{"compound": "tetragonal SnSiO4", "space_group": "I4_1md, tetragonal", "method": "r²SCAN", "remark": "doubtful: the cell and its end members may not have kept one structure", "ΔE_mix vs. P42/mnm SnO2 and P42/mnm SiO2 [meV per atom]": 142}